DFT results

ωB97M-V/C-PCM//B3LYP-D4 run on transformation of CH3COOH + Si(NH2)4 into Si(NH2)3(OC(O)(CH3)) + NH3 with H2O as the solvent, undissociated molecules at 1 mol/L in pure water, no explicit solvent (remark: checked against only a few measurements) finished: Gibbs free energy change for the reaction at 25 °C = -40.1 kJ mol⁻¹
r2SCAN+rVV10 run on clean TiN(100), bis(cyclopentadienyl)dihydridomolybdenum adsorbed on a full inhibitor layer of butanethiol (bound by BuSH → C4H9S* + ½ H2; 5.6 per nm²), 1.78 nm² cell (remark: the reference layer relaxed to a lower form) finished: minimum molecule–inhibitor H–H distance = 2.16 Å, z-position of the precursor Mo relative to the top heavy atom of the undisturbed layer = 4.0 Å, q_Bader of the adsorbed molecule = 0.02 e
r2SCAN run on amorphous InGaZnO4 (cooled at 270 K/ps), Ga atom (bonded to 4 O; 3.89 Å from the defect) at an O vacancy holding one H (charge +1; as H on metal; the missing O was bonded to 1 In, 1 Ga and 1 Zn; nearest metals Ga at 1.8 Å, Zn at 1.9 Å, In at 2.2 Å, Zn at 3.2 Å and Ga at 3.2 Å) (remark: such values missed their lab check; a learned potential made the glass) finished: ⁷¹Ga quadrupolar coupling constant C_Q = -14.7 MHz, asymmetry parameter of the nuclear quadrupole interaction = 0.78
optB88-vdW//rev-vdW-DF2 run on decomposition of chemisorbed or physisorbed SiH4 to surface-bound SiH3 and H on Co/Si-terminated CoSi(100) (remark: not checked against measurements) finished: ΔE_rxn (species adsorbed separately) = -0.27 eV
PBEsol ΔSCF on r2SCAN+rVV10 geometries run on amorphous SiO2 with 4.1 Si-CH3 per nm², C atom (in a molecule with no bond to the surface; bonded to 3 H and C) of intact adsorbed Si(nPr)(OMe)3, coverage 0.69 per nm² (remark: its lab check passed, but had no case like this; one small patch, and a learned potential made the glass) finished: E_B(C 1s) (adsorbate-free surface E_vac = 0, calibrated to one experimental line) = 289.44 eV
r2SCAN with HSE06 band edges run on monoclinic hafnium(IV) oxide, Cu(Hf) (remark: such peaks were too low in GaN; this method missed its lab check on levels) finished: photoluminescence peak energy for radiative recombination of a conduction-band electron with the defect in charge state -1 = 2.79 eV
transition-state theory on HSE06-D3(BJ)//r2SCAN+rVV10 (no better than guessing on published processes) run on Si(100)-(2×1), with one H on each dimer atom versus amorphous SiO2 with 4.1 OH per nm², initial uptake of SiH4 with no inhibitor, precursor at 10 Pa (remark: r2SCAN+rVV10 missed its lab check on sticking probabilities; first steps on ideal surfaces, not a film's selectivity; one patch of a glass that a learned potential made; the slab has a lower form; this approach missed its lab check on selectivity) finished: common logarithm of the H-terminated Si to SiO2 uptake-rate ratio at T = 400 °C = -5.1, common logarithm of the H-terminated Si to SiO2 uptake-rate ratio at T = 500 °C = -4.2, common logarithm of the H-terminated Si to SiO2 uptake-rate ratio at T = 600 °C = -3.7
RPBE run on atomic F adsorbed on Cu(100), with half a layer of Cl in fourfold hollows (c(2×2)), coverage 0.99 per nm² finished: shortest adsorbate–surface F–Cu distance = 2.17 Å
ωB97M-V//ωB97X-D3(BJ) run on gas-phase dissociation HfCpH⁻ → HfCp + H⁻ (remark: not checked against measurements) finished: energy of dissociation at 0 K = 2.64 eV
r2SCAN+rVV10 on rescaled r2SCAN geometries run on Ni2Al3 (P-3m1), V_Al–O complex, the lowest of the inequivalent Al sites (remark: not checked against measurements; includes the vacancy's move to another kind of site) finished: log₁₀ c_v for 50% O trapping at 100 °C (c_v in vacancies per host atom) = -10.7, log₁₀ c_v for 50% O trapping at 400 °C (c_v in vacancies per host atom) = -6.1, log₁₀ c_v for 50% O trapping at 800 °C (c_v in vacancies per host atom) = -3.9
r2SCAN+rVV10 run on bare monoclinic ZrO2(-111), etch step *ZrF2 + *O + HF(g) → *ZrF2-F + *O-H (HF splitting its H-F bond; once the site has reacted with 2 HF), 1.33 nm² cell (remark: not checked against measurements) finished: adsorption energy before reaction (negative if bound) = -1.00 eV
r2SCAN-D4/SMD//B3LYP-D4 with 12 explicit outer waters run on acid dissociation [Fe(C6H5O7)(H2O)3] ⇌ [Fe(C6H5O7)(OH)(H2O)2]⁻ + H⁺ in water, ligand, in any protonation state: citrate (remark: the same calculation in ωB97M-V/SMD missed its lab check; the method's mean absolute error on like measurements is 2.6 log units) finished: negative base-10 logarithm of the acid dissociation constant at 25 °C = 1.7
PBEsol run on interstitial F at the Σ7 (321)[-111] symmetric tilt grain boundary in CsCl-type RuAl, one solute atom per 1.00 nm² (remark: not checked against measurements) finished: energy of the solute at its most stable segregation site minus that at an interstitial site in bulk RuAl = -2.21 eV
optB88-vdW//rev-vdW-DF2 run on Si-terminated (021) surface of C49-TiSi2 (indexed with a < c < b) with a layer of adsorbed N atoms, 1.36 nm² cell (remark: not checked against measurements; the surface itself rearranges) finished: mean formation energy per adsorbate at 9.6 per nm², against N2(g) = -1.06 eV
r2SCAN run on W-terminated WC-type WC(0001) / bcc Mo(110) junction, listed from the bottom up, matched at 14:15 surface cells, strained by up to 1.1%, close-packed rows parallel (remark: an idealized interface) finished: interlayer spacing (between the lower WC and the upper Mo) = 2.33 Å, smallest nearest-neighbour C–Mo separation between the lower WC and upper molybdenum crystals = 3.74 Å, smallest nearest-neighbour W–Mo separation between the lower WC and upper molybdenum crystals = 2.67 Å
LC-ωPBE-D3(BJ)/SMD//B3LYP-D4 run on the aqueous cleavage of the Si-H bond of Si(OH)3-H by HF, 3 further explicit waters, etchant at 1 mol/L, an alternative to the lowest path found, associative path (remark: this method missed its lab check) finished: Gibbs free energy of activation ΔG‡ at 25 °C for the greatest climb from the reactants or any previously reached minimum = 78.9 kJ mol⁻¹